{"formula": "LiBrO4·3H2O", "sg": "P63mc", "xc": "r²SCAN+rVV10", "magnetic moment per atom [μB per atom]": 0.0}
{"formula": "Nd2GaTe", "sg": "Cmcm", "xc": "DFT (r2SCAN)", "remark": "4f moments left out; the magnetic order is undecided", "magnetic moment per atom [μB per atom]": 0.1}
{"formula": "Rb2CoPd2S4", "sg": "C2/m", "xc": "hybrid DFT (HSE06)", "magnetic moment per atom [μB per atom]": 0.0}
{"formula": "ScNi5", "sg": "F-43m", "xc": "DFT (r2SCAN)", "magnetic moment per atom [μB per atom]": 0.4}
{"formula": "Mn5Co6Ge", "sg": "P-3m1", "xc": "DFT (r2SCAN)", "magnetic moment per atom [μB per atom]": 1.8}
{"formula": "Ba2CoO4", "sg": "Pnma", "xc": "r²SCAN+U", "magnetic moment per atom [μB per atom]": 0.0}
{"formula": "Ti3CuO", "sg": "Cmcm", "xc": "DFT (r2SCAN)", "magnetic moment per atom [μB per atom]": 0.0}
{"formula": "HfZr2N4", "sg": "Cmcm", "xc": "hybrid DFT (HSE06)", "magnetic moment per atom [μB per atom]": 0.0}